| compound | space group | functional | DOS(EF) (with SOC) [per eV per atom] |
|---|---|---|---|
| tetragonal Cs₂TlCu₂F₇ | No. 139 | r²SCAN | 0.14 |